First-principles data

a-InGaZnO4 at a low density of 4.75 g/cm³, Ga atom (bonded to 4 O at 1.81 to 1.89 Å) (the 3rd highest in coupling of 4 such), sample 8, generated by quenching, no defect introduced
functional: LAK on r2SCAN geometries
remark: such values missed their lab check; a learned potential made the glass; the sign means little, as η is near 1
nuclear quadrupole coupling constant C_Q of ⁷¹Ga: 9.5 MHz